DFT results

At the r2SCAN+D4 level, cubic CuBC4N4 (#215) shows a static permittivity of 3.
At the r²SCAN level, trigonal Pd2Cd3 (#164) shows a density of states within about 0.2 eV of the Fermi level of 0.352 states/eV per atom.
According to r²SCAN, cubic PdAg (#227) (remark: doubtful) has a density of states within about 0.2 eV of the Fermi level of 0.457 states/eV per atom.
At the HSE12 level, tetragonal Au4Cu (#139) shows a density of states within about 0.2 eV of the Fermi level of 0.200 states/eV per atom.
According to r²SCAN, monoclinic GaAl6N3As4 (#12) has a lowest optical phonon at the zone centre (negative if imaginary) of -39.37 cm⁻¹.
At the PBEsol+DMFT level, ReO3-type TiF3 shows a largest lasting moment of a d shell in the paramagnet of 0.972 μB and a largest instantaneous moment of a d shell of 1.209 μB.
According to MS1, cubic ZrAgPdAl (#216) (remark: doubtful: it includes the strain energy of another functional's geometry) has an energy of formation of -0.6 eV/atom.
According to MS1, tetragonal AgSn2 (#140) has a computed band gap of 0.0 eV.